Calculated properties

DFT-r2SCAN run on LiLuW2O8 (Cmm2, orthorhombic), NM calculation finished: computed least direct gap = 2.87 eV